First-principles data

When BiNiO3 (bismuth nickel oxide) (space group Pm-3m) is calculated with WC, the volume is 10.8 Å³/atom.